DFT results

Compound  Space group  System  Method  Remark  Result
zinc indium aluminum selenide ZnInAlSe4  I-4  CB electrons  r2SCAN with spin–orbit coupling  -  absolute Seebeck coefficient S(T = 600 K) at doping level N = 1e+18 cm⁻³ -378 μV/K; absolute Seebeck coefficient S(T = 600 K) at doping level N = 1e+19 cm⁻³ -192 μV/K; absolute Seebeck coefficient S(T = 600 K) at doping level N = 1e+20 cm⁻³ -71 μV/K
CaCO3-IIIb  -  CB electrons  r2SCAN with spin–orbit coupling  -  absolute Seebeck coefficient S(T = 600 K) at doping level N = 1e+18 cm⁻³ -755 μV/K; absolute Seebeck coefficient S(T = 600 K) at doping level N = 1e+19 cm⁻³ -557 μV/K; absolute Seebeck coefficient S(T = 600 K) at doping level N = 1e+20 cm⁻³ -359 μV/K; absolute Seebeck coefficient S(T = 600 K) at doping level N = 1e+21 cm⁻³ -170 μV/K
strontium scandium tantalum sulfide Sr2ScTaS6  P21/c  CB electrons  HSE06 with spin–orbit coupling  -  absolute Seebeck coefficient S(T = 600 K) at doping level N = 1e+18 cm⁻³ -650 μV/K; absolute Seebeck coefficient S(T = 600 K) at doping level N = 1e+19 cm⁻³ -452 μV/K; absolute Seebeck coefficient S(T = 600 K) at doping level N = 1e+20 cm⁻³ -260 μV/K; absolute Seebeck coefficient S(T = 600 K) at doping level N = 1e+21 cm⁻³ -88 μV/K
ReTe2  P-1  electrons  r2SCAN with spin–orbit coupling  The undoped crystal's own electrons and holes change the coefficient by 10 μV/K or more up to 10¹⁹ per cm³ at 600 K and up to 10²⁰ at 900 K, and the second set's often at heavier doping and lower temperature too. Those values, of which some even have their sign reversed, hang on the gap, and on giving electrons and holes the same relaxation time. r2SCAN usually makes a gap too narrow. HSE06 gives these bands a gap of 0.81 eV  absolute Seebeck coefficient S(T = 600 K) at doping level N = 1e+18 cm⁻³ -11 μV/K; absolute Seebeck coefficient S(T = 600 K) at doping level N = 1e+19 cm⁻³ -425 μV/K; absolute Seebeck coefficient S(T = 600 K) at doping level N = 1e+20 cm⁻³ -286 μV/K; absolute Seebeck coefficient S(T = 600 K) at doping level N = 1e+21 cm⁻³ -108 μV/K
CaScO(AsO4)  C2/c  CB electrons  HSE06 with spin–orbit coupling  -  absolute Seebeck coefficient S(T = 600 K) at doping level N = 1e+18 cm⁻³ -492 μV/K; absolute Seebeck coefficient S(T = 600 K) at doping level N = 1e+19 cm⁻³ -297 μV/K; absolute Seebeck coefficient S(T = 600 K) at doping level N = 1e+20 cm⁻³ -124 μV/K
BiN2F3  P21/m  CB electrons  r2SCAN with spin–orbit coupling  -  absolute Seebeck coefficient S(T = 600 K) at doping level N = 1e+18 cm⁻³ -747 μV/K; absolute Seebeck coefficient S(T = 600 K) at doping level N = 1e+19 cm⁻³ -549 μV/K; absolute Seebeck coefficient S(T = 600 K) at doping level N = 1e+20 cm⁻³ -351 μV/K; absolute Seebeck coefficient S(T = 600 K) at doping level N = 1e+21 cm⁻³ -152 μV/K
BaMg(SeO4)2  R-3  CB electrons  HSE06 with spin–orbit coupling  -  absolute Seebeck coefficient S(T = 600 K) at doping level N = 1e+18 cm⁻³ -500 μV/K; absolute Seebeck coefficient S(T = 600 K) at doping level N = 1e+19 cm⁻³ -304 μV/K; absolute Seebeck coefficient S(T = 600 K) at doping level N = 1e+20 cm⁻³ -129 μV/K
Cu3AsSeS3  Cm  holes  r2SCAN with spin–orbit coupling  The undoped crystal's own electrons and holes change the coefficient by 10 μV/K or more up to 10²⁰ per cm³ at 300 K, up to 10²¹ at 600 K and up to 10²¹ at 900 K, and the second set's often at heavier doping and lower temperature too. Those values hang on the overlap, and on giving electrons and holes the same relaxation time. r2SCAN can close a real gap. HSE06 gives these bands a gap of 0.39 eV  absolute Seebeck coefficient S(T = 600 K) at doping level N = 1e+18 cm⁻³ 45 μV/K; absolute Seebeck coefficient S(T = 600 K) at doping level N = 1e+19 cm⁻³ 47 μV/K; absolute Seebeck coefficient S(T = 600 K) at doping level N = 1e+20 cm⁻³ 65 μV/K; absolute Seebeck coefficient S(T = 600 K) at doping level N = 1e+21 cm⁻³ 96 μV/K
CdSnAsP  Cc  valence-band holes  HSE06 with spin–orbit coupling  -  absolute Seebeck coefficient S(T = 600 K) at doping level N = 1e+18 cm⁻³ 552 μV/K; absolute Seebeck coefficient S(T = 600 K) at doping level N = 1e+19 cm⁻³ 360 μV/K; absolute Seebeck coefficient S(T = 600 K) at doping level N = 1e+20 cm⁻³ 194 μV/K; absolute Seebeck coefficient S(T = 600 K) at doping level N = 1e+21 cm⁻³ 79 μV/K
wolframite-type ScNbO4  P2/c  valence-band holes  r2SCAN with spin–orbit coupling  -  absolute Seebeck coefficient S(T = 600 K) at doping level N = 1e+18 cm⁻³ 839 μV/K; absolute Seebeck coefficient S(T = 600 K) at doping level N = 1e+19 cm⁻³ 641 μV/K; absolute Seebeck coefficient S(T = 600 K) at doping level N = 1e+20 cm⁻³ 443 μV/K; absolute Seebeck coefficient S(T = 600 K) at doping level N = 1e+21 cm⁻³ 249 μV/K
thallium samarium selenide TlSmSe2  R-3m  CB electrons  HSE06  -  absolute Seebeck coefficient S(T = 600 K) at doping level N = 1e+18 cm⁻³ -695 μV/K; absolute Seebeck coefficient S(T = 600 K) at doping level N = 1e+19 cm⁻³ -497 μV/K; absolute Seebeck coefficient S(T = 600 K) at doping level N = 1e+20 cm⁻³ -301 μV/K; absolute Seebeck coefficient S(T = 600 K) at doping level N = 1e+21 cm⁻³ -118 μV/K
Y(SeO3)F  P21/m  valence-band holes  r2SCAN with spin–orbit coupling  -  absolute Seebeck coefficient S(T = 600 K) at doping level N = 1e+18 cm⁻³ 753 μV/K; absolute Seebeck coefficient S(T = 600 K) at doping level N = 1e+19 cm⁻³ 555 μV/K; absolute Seebeck coefficient S(T = 600 K) at doping level N = 1e+20 cm⁻³ 357 μV/K; absolute Seebeck coefficient S(T = 600 K) at doping level N = 1e+21 cm⁻³ 166 μV/K
Ba4SrO5  I4/m  electrons  HSE06 with spin–orbit coupling  -  absolute Seebeck coefficient S(T = 600 K) at doping level N = 1e+18 cm⁻³ -606 μV/K; absolute Seebeck coefficient S(T = 600 K) at doping level N = 1e+19 cm⁻³ -408 μV/K; absolute Seebeck coefficient S(T = 600 K) at doping level N = 1e+20 cm⁻³ -217 μV/K; absolute Seebeck coefficient S(T = 600 K) at doping level N = 1e+21 cm⁻³ -65 μV/K
silver copper titanium telluride AgCuTiTe3  C2/m  CB electrons  r2SCAN with spin–orbit coupling  The undoped crystal's own electrons and holes change the coefficient by 10 μV/K or more up to 10¹⁹ per cm³ at 300 K, up to 10²⁰ at 600 K and up to 10²¹ at 900 K, and the second set's often at heavier doping and lower temperature too. Those values, of which some even have their sign reversed, hang on the gap, and on giving electrons and holes the same relaxation time. r2SCAN usually makes a gap too narrow. HSE06 gives these bands a gap of 0.46 eV  absolute Seebeck coefficient S(T = 600 K) at doping level N = 1e+18 cm⁻³ 39 μV/K; absolute Seebeck coefficient S(T = 600 K) at doping level N = 1e+19 cm⁻³ 23 μV/K; absolute Seebeck coefficient S(T = 600 K) at doping level N = 1e+20 cm⁻³ -104 μV/K; absolute Seebeck coefficient S(T = 600 K) at doping level N = 1e+21 cm⁻³ -59 μV/K
barium indium oxide BaIn2O4  Pnma  valence-band holes  r2SCAN with spin–orbit coupling  The holes are so heavy that they may hop rather than move in bands, which the calculation assumes  absolute Seebeck coefficient S(T = 600 K) at doping level N = 1e+18 cm⁻³ 837 μV/K; absolute Seebeck coefficient S(T = 600 K) at doping level N = 1e+19 cm⁻³ 638 μV/K; absolute Seebeck coefficient S(T = 600 K) at doping level N = 1e+20 cm⁻³ 440 μV/K; absolute Seebeck coefficient S(T = 600 K) at doping level N = 1e+21 cm⁻³ 242 μV/K
Ca2PtSnO6  P21/c  electrons  r2SCAN with spin–orbit coupling  -  absolute Seebeck coefficient S(T = 600 K) at doping level N = 1e+18 cm⁻³ -722 μV/K; absolute Seebeck coefficient S(T = 600 K) at doping level N = 1e+19 cm⁻³ -524 μV/K; absolute Seebeck coefficient S(T = 600 K) at doping level N = 1e+20 cm⁻³ -327 μV/K; absolute Seebeck coefficient S(T = 600 K) at doping level N = 1e+21 cm⁻³ -144 μV/K